Task: estimate the PW91 result for SbFeO3 (R3c, #161) (alternating spin-up and spin-down (0001) planes).
Answer: net magnetic moment 0.00 μB/atom

Task: estimate the DFT (PBEsol) result for FeNiO2 (C2/m, #12) (-1% uniaxial strain parallel to [010]).
Answer: net magnetic moment 0.00 μB/atom

Q: What does RPBE give for LiAgFeTe2 (C2/m, #12) (pressure: 6 GPa) (remark: not the ground state)?
A: The net magnetic moment is 0.60 μB/atom.

Task: estimate the DFT (PBE) result for Nb3Fe20B6 (Fm-3m, #225).
Answer: net magnetic moment 1.15 μB/atom